formula	symmetry	case	functional	remark	result	observed
CuAlTe2	I-42d	-0.8% uniaxial strain along [100]	HSE12s	-	calculated smallest valence-to-conduction band gap at the same k-point 2.360 eV	unstrained CuAlTe2 (I-42d): band gap = 2.06 eV
La6BiSbSe6	Cm	-	DFT-r2SCAN	-	crystal density 5.322 g/cm3; mean nearest-neighbour (NN) spacing 3.023 Å; a-axis length 15.72 Å; cell length b 4.520 Å; c lattice constant 15.45 Å; conventional unit-cell parameter β 111.5 °	-
V2Pt2S6TeSe	Cm	-	HSEsol	-	net magnetization 0.22 μ_B/atom	-
monoclinic HfV3Co4Si4	Pm, No. 6	-	DFT-r2SCAN	-	a-axis length 6.041 Å; cell length b 3.594 Å; c lattice constant 6.842 Å; crystal density 7.595 g/cm3; mean nearest-neighbour (NN) spacing 2.336 Å; conventional unit-cell parameter β 90.69 °	-
1T-TiSeS	-	-	SCAN+rVV10	-	atomic volume 20.7 Å³ per atom	-
rhombohedral MgHg6Te7	R3m, No. 160	-	DFT-PBEsol	-	formation energy -0.24 eV/atom	-
orthorhombic Mg2C3	Pnnm, No. 58	ε_biax = +1% in the (001) plane	DFT-PBEsol	-	ΔE vs. the undeformed cell 1.508 meV/atom; mean biaxial stress (tension positive) 1.987 GPa	-
orthorhombic Ga2AlB2As5	Imm2, No. 44	-	DFT-PBEsol	-	electron effective mass 0.33 m_0	-
tetragonal K2HgTiSe4	I-42m, No. 121	-	HLE16	doubtful	electron effective mass 2.43 m_0	-
β-SnS	Cmcm	+2% biaxial strain in the (010) plane, other dimensions held	r2SCAN0	-	calculated Eg 1.94 eV	unstrained SnS (orthorhombic, Pnma): band gap = 1.08 eV (single crystal, 300 K, indirect, optical absorption)
tetragonal URh2Ge2	I4/mmm, No. 139	-	SevenNet-0 (machine-learned potential)	-	atomic volume 17.5 Å³ per atom	-
tetragonal In8As7Sb	P-4m2, No. 115	-	DFT-PBEsol	-	elastic stiffness coefficient c44 33.21 GPa; Poisson's ratio (Hill) 0.299; empirically predicted hardness HV 3.759 GPa; longitudinal sound speed in the polycrystalline material 3.937 km s⁻¹; isotropic aggregate VS 2.107 km s⁻¹; Debye temperature ΘD from the average sound velocity 228.2 K	-
triclinic C4H6N4O3Se2	P-1, No. 2	at the lattice parameters of C4H6N4O3S2	r2SCAN+D4	-	electron effective mass 2.27 m_0	-
orthorhombic Cr3Au5	Cmmm, No. 65	pressure: 6 GPa	HISS	not the ground state	electronic density of states near the Fermi level (within about 0.2 eV) 0.239 states/eV per atom; spin polarisation of the electronic states near the Fermi level -4.60 %; largest atomic spin magnetic moment 4.152 Bohr magnetons	-
Y4Au2ZnGa	R-3m	-	PET-OMat-S (machine-learned potential)	without LO-TO splitting	top zone-centre optical mode 152 cm-1	-
orthorhombic BeZn3TeS3	Imm2, No. 44	Cm atomic arrangement with 42% mixed pairs	LDA+U	-	electron effective mass 0.26 m_0	-